DFT results

r2SCAN gives a (11-20) slab of Ba1 Ga2 Pd2 Y1 in P-3m1 (6.8 Å thin film) a mean NN distance of 2.753 Å, a film thickness (nucleus to nucleus) of 4.702 Å and a shortest interatomic distance of 2.563 Å.
r2SCAN predicts that a (110) slab of Br2 Zn1 in I-42d (8.2 Å thin film) has a mean NN distance of 2.350 Å, a film thickness (nucleus to nucleus) of 7.100 Å and a shortest interatomic distance of 2.242 Å.
PBEsol gives a (110) slab of Am1 P1 in Fm-3m (11.9 Å thin film) a mean NN distance of 2.759 Å, a film thickness (nucleus to nucleus) of 9.840 Å and a shortest interatomic distance of 2.722 Å.
r2SCAN+D3(BJ) gives a sheet of HfTe2 in R-3m (1 layer) a mean NN distance of 2.883 Å, a thickness d from the bottommost to the topmost atom of 3.486 Å and an a-axis length of 3.977 Å.